Formula  System  Theory  Remark  Result
interstitial O in amorphous In-Zn oxide (In:Zn = 1:1)  at a site where it rests at charge 0 as a peroxide ion, with O bonded to In at 2.19 Å, In at 2.23 Å, In at 2.30 Å, and O bonded to Zn at 1.99 Å, In at 2.27 Å  DD-PBE0  a learned potential made the glass; not checked against measurements, and a related check on crystals missed; a single hole may be bound too weakly; one site in one model; includes a lasting rearrangement of the glass  effective two-electron correlation energy (U_eff) -0.98 eV
bare Co(0001) slab  C atom (in C2H5; bonded to 3 H and C, and to Co of the surface) of the adsorbed product of the step ZnEt* → Zn* + Et* (earlier: ZnEt2 dissociates at its bond to Et), areal coverage of 1.19 per square nanometer  RPBE ΔSCF on r2SCAN+rVV10 geometries  its lab check passed, but had no case like this; the product may have lower forms  C 1s binding energy (referenced to the Fermi level, calibrated to one measured line) 284.80 eV